Computed values

strontium actinium gallium oxide (SrAcGaO4) [I4mm, tetragonal] | AM05 | mean electronic relative permittivity: 4.427 | long-wavelength refractive index (mean over directions): 2.104 | birefringence (extraordinary less ordinary index): 0.009
cesium copper arsenide (Cs3Cu3As2) [R-3m, rhombohedral] | DFT-PBEsol (remark: doubtful) | mean electronic relative permittivity: 7.494 | long-wavelength refractive index (mean over directions): 2.737
AlPOTeSe2 [P1, triclinic] | DFT (LDA) | mean electronic relative permittivity: 6.306 | long-wavelength refractive index (mean over directions): 2.511
cesium magnesium rhodium chloride (CsMgRhCl6) [P312, trigonal] | DFT (LDA) | mean electronic relative permittivity: 3.186 | long-wavelength refractive index (mean over directions): 1.785 | birefringence (extraordinary less ordinary index): -0.190
SrNiTeO6 [P312], +3.6% biaxial strain in the (0001) plane | PBEsol+U | mean electronic relative permittivity: 5.679 | long-wavelength refractive index (mean over directions): 2.383
Cd5S3Se2 [I-4m2, tetragonal] | DFT-PBEsol (remark: doubtful) | mean electronic relative permittivity: 7.123 | long-wavelength refractive index (mean over directions): 2.669
Fr2Cs3HBr4 [Cm, monoclinic] | DFT-PBEsol | mean electronic relative permittivity: 2.798 | long-wavelength refractive index (mean over directions): 1.673
Ga4SiO8 [C2/m, monoclinic], biaxial ε∥ = +3%, (001) plane | r2SCAN+D4 | mean electronic relative permittivity: 3.545 | long-wavelength refractive index (mean over directions): 1.883
magnesium bismuth oxide (MgBi2O4) [C2/m, monoclinic] | r2SCAN+D3(BJ)-ATM | mean electronic relative permittivity: 4.923 | long-wavelength refractive index (mean over directions): 2.219
copper niobium oxide (CuNbO3) [C2/m, monoclinic], biaxial ε∥ = +3%, (100) plane | DFT (r2SCAN) (remark: doubtful) | mean electronic relative permittivity: 5.620 | long-wavelength refractive index (mean over directions): 2.371
Mg4Sn3GeN8 [P1] | DFT (r2SCAN) | mean electronic relative permittivity: 5.281 | long-wavelength refractive index (mean over directions): 2.298
potassium aluminum bismuth oxide (KAl2BiO6) [R3, rhombohedral], at a pressure of 8 GPa | r2SCAN+D3(BJ) (remark: doubtful) | mean electronic relative permittivity: 5.347 | long-wavelength refractive index (mean over directions): 2.312
MgCd2SeTe2 [P3m1, trigonal] | DFT (LDA) (remark: doubtful) | mean electronic relative permittivity: 7.785 | long-wavelength refractive index (mean over directions): 2.790
strontium lead sulfide (SrPb3S4) [R-3m, rhombohedral], -1% [1-100] uniaxial strain | DFT-PBEsol (remark: doubtful) | mean electronic relative permittivity: 10.88 | long-wavelength refractive index (mean over directions): 3.298
magnesium thallium bismuth chloride (MgTlBiCl6) [P312, trigonal] | DFT (LDA) | mean electronic relative permittivity: 3.567 | long-wavelength refractive index (mean over directions): 1.889 | birefringence (extraordinary less ordinary index): -0.073
MgLuNS [P4/mmm, tetragonal], cell parameters taken from MgScNS | DFT-PBEsol (remark: doubtful: two programs disagree under PBEsol) | mean electronic relative permittivity: 10.70 | long-wavelength refractive index (mean over directions): 3.271